Simulation summary

PbSiGe$_{18}$ (Pm) was studied in DFT (r2SCAN) (remark: doubtful: it includes the strain energy of another functional's geometry), where its enthalpy of mixing ΔH$_{mix}$ from the R3m end members SiGe$_{9}$ and PbGe$_{9}$ equals 0.108 meV/atom.